{"compound": "NaRhSe2", "space_group": "R-3m", "system": "(11-20) surface, 9.4 Å film", "method": "SCAN", "electron affinity [eV]": 4.35}
{"compound": "InPdLa", "space_group": "P-62m", "method": "PET-OMat-S (machine-learned potential)", "formation energy [eV per atom]": -0.82}
{"compound": "AuBa2Sb", "space_group": "P4/mmm", "system": "neutral V_Au, periodic cell with 32 atoms", "method": "optB88-vdW", "density of states within about 0.4 eV of the Fermi level [states/eV per atom]": 0.386}
{"compound": "Zn3Mg2S5(100) slab", "space_group": "Imm2", "system": "3.9-Å-thick slab", "method": "rMS-RPBEl", "remark": "doubtful: it includes the strain energy of another functional's geometry", "surface energy [J/m²]": 0.31}
{"compound": "IrRu4", "space_group": "R-3m", "system": "Pt_Ir, 1 out of 7", "method": "r²SCAN+SOC", "remark": "doubtful: it includes the strain energy of another functional's geometry", "substitution energy [eV]": 0.16}
{"compound": "Al3InN4", "space_group": "Pm-3m", "method": "SevenNet-0 (machine-learned potential)", "bulk modulus [GPa]": 194}
{"compound": "Al4InPSb4(100) slab", "space_group": "I-4", "system": "19.2-Å-thick slab", "method": "PET-OMAD-S (machine-learned potential)", "surface energy [J/m²]": 0.89}
{"compound": "InAuZr(10-10) slab", "space_group": "P-62m", "system": "18.7-Å-thick slab", "method": "DFT (LDA)", "density of states within about 0.2 eV of the Fermi level [states/eV per atom]": 0.718}
{"compound": "gallium vanadate (GaVO4)", "space_group": "Cmcm", "system": "(110) facet, 4.6-Å-thick slab", "method": "r²SCAN+rVV10", "electron affinity [eV]": 6.11}
{"compound": "GaKSe2(001) slab", "space_group": "C2/c", "system": "5.4-Å-thick slab", "method": "HISS", "electron affinity [eV]": 2.35}
{"compound": "Nb2HfB4", "space_group": "Immm", "system": "neutral Hf_Nb, periodic cell with 35 atoms", "method": "r²SCAN+D3(BJ)-ATM", "density of states within about 0.4 eV of the Fermi level [states/eV per atom]": 0.157}
{"compound": "Hf4CN", "space_group": "I41md", "method": "DFT-HSE06", "remark": "doubtful: it includes the strain energy of another functional's geometry", "formation energy [eV per atom]": -1.01}
{"compound": "MoSi2-type PdTi2", "system": "Mn_Ti, 1 out of 18", "method": "DFT-r2SCAN", "density of states within about 0.4 eV of the Fermi level [states/eV per atom]": 0.759, "spin polarisation near the Fermi level [%]": 5.63, "largest spin moment on one atom [μB]": 3.909}
{"compound": "TaZrHf2S8", "space_group": "P2/m", "system": "Nb_Hf (site 1 of 2), 1 out of 4", "method": "HISS", "density of states within about 0.4 eV of the Fermi level [states/eV per atom]": 0.298}
{"compound": "BiPd3", "space_group": "Pmma", "system": "Mg_Bi (site 2 of 2), 1 out of 8", "method": "DFT-PBEsol", "substitution energy [eV]": -0.89}
{"compound": "AuTi4C2As", "space_group": "P-6m2", "method": "PET-OMat-S (machine-learned potential)", "bulk modulus [GPa]": 157}
{"compound": "Ni4CoFe5", "space_group": "P4/mmm", "method": "DFT-PBEsol", "elastic constant C13 [GPa]": 170.2, "elastic constant C33 [GPa]": 315.4, "elastic constant C44 [GPa]": 139.9, "largest spin moment on one atom [μB]": 2.586, "Poisson's ratio (Hill average)": 0.298, "longitudinal speed of sound in a polycrystal [km/s]": 6.155}
{"compound": "SnFe3C", "space_group": "Pm-3m", "system": "In_Sn, 1 out of 8", "method": "HISS", "remark": "doubtful: the cells may be in different spin or electronic states, so their differences needn't come from the stated change", "density of states within about 0.4 eV of the Fermi level [states/eV per atom]": 0.236}
{"compound": "InK3P2", "space_group": "C2/c", "system": "Te_P, 1 out of 8", "method": "DFT-r2SCAN", "remark": "doubtful: the moment doesn't fit the electron count, so bands are partly filled on this k-mesh", "net spin moment of the cell [μB]": 0.655, "largest spin moment on one atom [μB]": 0.056}
{"compound": "Cu3Au-type Cu3Pt", "system": "Sc_Cu, 1 out of 24", "method": "DFT (LDA)", "density of states within about 0.4 eV of the Fermi level [states/eV per atom]": 0.341}
{"compound": "NiScP(100) slab", "space_group": "Pnma", "system": "6.3-Å-thick slab", "method": "DFT-r2SCAN", "density of states within about 0.2 eV of the Fermi level [states/eV per atom]": 0.697}
{"compound": "TiWO4", "space_group": "P21", "method": "DFT-HSE06", "calculated smallest direct gap [eV]": 0.600}
{"compound": "NbVMo8Si6", "space_group": "C2", "system": "neutral Nb-on-Mo antisite, 32-atom cell", "method": "DFT-r2SCAN", "density of states within about 0.4 eV of the Fermi level [states/eV per atom]": 0.583}
{"compound": "GaZnNS", "space_group": "Pmc21", "method": "DFT-HSE06", "calculated band gap [eV]": 2.12}